{"formula": "1L-InOCl/1L-CdI2", "xc": "r²SCAN+rVV10 with HSE06 band edges", "conduction-band edge of InOCl above that of CdI2 [eV]": -0.948}
{"formula": "1L-PtTe2/1L-BiITe", "xc": "r²SCAN+rVV10 with HSE06 band edges", "remark": "unreliable, as it has next to no gap", "conduction-band edge of PtTe2 above that of BiITe [eV]": 0.670}